| compound | case | functional | remark | result |
|---|---|---|---|---|
| brookite TiO2(210) (Pbca, free-standing slab, 4 cation layers) | indexed on a 9.2 × 5.4 × 5.1 Å cell, bare | r2SCAN+rVV10 | not checked against measurements | average bond length of 2-fold coordinated surface O 1.83 Å; average net atomic charge (Bader) of surface oxygen with 2 cation neighbors -1.03 e; average bond length of 3-fold coordinated surface O 1.96 Å; average net atomic charge (Bader) of surface oxygen with 3 cation neighbors -1.21 e |
| bare GaAs(001)c(4×4)α slab | neutral Sb atom on As's site, 1.28 nm² cell | RPBE//r2SCAN+rVV10 | r2SCAN+rVV10 missed its lab check | segregation energy from the eighth atomic layer to the top atomic layer (negative if favourable) -0.68 eV; segregation energy from the eighth atomic layer to the second atomic layer (a fourfold site) (negative if favourable) -0.12 eV; segregation energy from the eighth atomic layer to the second atomic layer (a fourfold site next to two anions) (negative if favourable) -0.42 eV; segregation energy from the eighth atomic layer to the second atomic layer (a threefold site) (negative if favourable) -0.33 eV; segregation energy from the eighth atomic layer to the second atomic layer (a threefold site next to one anion) (negative if favourable) -0.47 eV; segregation energy from the eighth atomic layer to the fourth atomic layer (negative if favourable) -0.10 eV |